Calculated properties

Calculations on MnSe (manganese monoselenide) (R-3m) (biaxially strained by +2% in the (11-20) plane) with LDA (remark: doubtful: the gap is so narrow that the bands may be inverted) yield a directional harmonic mean hole mass ⟨1/m_h*⟩⁻¹ of 0.191 mₑ. With r2SCAN, we obtain for rutile (titanium(IV) oxide) ([001] axis strained uniaxially by -2.4%) a directional harmonic mean hole mass ⟨1/m_h*⟩⁻¹ of 4.486 mₑ, a strain energy of 8.038 meV atom⁻¹ and a uniaxial tensile stress (negative in compression) of -10.47 GPa. Measurements on unstrained TiO2 (anatase, I41/amd) find a hole mass of 0.8 m_e.